Computed values

## AlH$_{2}$(CH$_{3}$) adsorbed on the Al/Ru-terminated RuAl(110) surface
r²SCAN+rVV10//rev-vdW-DF2 results
remark: the same calculation in rev-vdW-DF2 missed its lab check on binding energies; a bond is so stretched that an adsorbate may be little more than its pieces; the slab's lower magnetic state isn't used
harmonic free energy of adsorption at 10 Pa and 200 °C: -3.21 eV
harmonic free energy of adsorption at 10 Pa and 300 °C: -2.96 eV
harmonic free energy of adsorption at 10 Pa and 400 °C: -2.73 eV

## CH$_{3}$NC(CH$_{3}$)NCH$_{2}$ adsorbed on Al/Cu-terminated η2-CuAl(001) (axes b < c < a)
RPBE//rev-vdW-DF2 results
remark: the same calculation in rev-vdW-DF2 missed its lab check on binding energies
harmonic free energy of adsorption at 10 Pa and 200 °C: -0.89 eV
harmonic free energy of adsorption at 10 Pa and 300 °C: -0.58 eV
harmonic free energy of adsorption at 10 Pa and 400 °C: -0.27 eV

## adsorbed MoOBr on the Mo–Si-terminated t-MoSi$_{2}$(110) surface (t = tetragonal)
rev-vdW-DF2 results
remark: this method missed its lab check on binding energies
harmonic free energy of adsorption at 10 Pa and 200 °C: -4.03 eV
harmonic free energy of adsorption at 10 Pa and 300 °C: -3.73 eV
harmonic free energy of adsorption at 10 Pa and 400 °C: -3.44 eV

## SiCl$_{2}$F$_{2}$ adsorbed on the Si/Ti-terminated Ti$_{5}$Si$_{3}$(0001) surface
optB88-vdW//rev-vdW-DF2 results
remark: the same calculation in rev-vdW-DF2 missed its lab check on binding energies; the program warned about an electronic state
harmonic free energy of adsorption at 10 Pa and 200 °C: -0.90 eV
harmonic free energy of adsorption at 10 Pa and 300 °C: -0.64 eV
harmonic free energy of adsorption at 10 Pa and 400 °C: -0.39 eV

## CH2CHNH2 adsorbed on Al-terminated NiAl(100)
RPBE//rev-vdW-DF2 results
remark: the same calculation in rev-vdW-DF2 missed its lab check on binding energies
harmonic free energy of adsorption at 10 Pa and 200 °C: -0.33 eV
harmonic free energy of adsorption at 10 Pa and 300 °C: -0.04 eV
harmonic free energy of adsorption at 10 Pa and 400 °C: 0.25 eV

## PH$_{3}$/Ni$_{2}$Al$_{3}$(10$\bar{1}$1) (Al-terminated)
RPBE//rev-vdW-DF2 results
remark: the same calculation in rev-vdW-DF2 missed its lab check on binding energies
harmonic free energy of adsorption at 10 Pa and 200 °C: 0.74 eV
harmonic free energy of adsorption at 10 Pa and 300 °C: 0.96 eV
harmonic free energy of adsorption at 10 Pa and 400 °C: 1.17 eV

## Al(CH3)3 adsorbed on Rh(100)
optB88-vdW//rev-vdW-DF2 results
remark: the same calculation in rev-vdW-DF2 missed its lab check on binding energies
harmonic free energy of adsorption at 10 Pa and 200 °C: -0.72 eV
harmonic free energy of adsorption at 10 Pa and 300 °C: -0.42 eV
harmonic free energy of adsorption at 10 Pa and 400 °C: -0.12 eV

## adsorbed SiHF$_{3}$ on the silicon-terminated (210) surface of HfSi (indexed with b < c < a)
optB88-vdW//rev-vdW-DF2 results
remark: the same calculation in rev-vdW-DF2 missed its lab check on binding energies; some starts fell apart, so it may be short-lived
harmonic free energy of adsorption at 10 Pa and 200 °C: 0.22 eV
harmonic free energy of adsorption at 10 Pa and 300 °C: 0.47 eV
harmonic free energy of adsorption at 10 Pa and 400 °C: 0.73 eV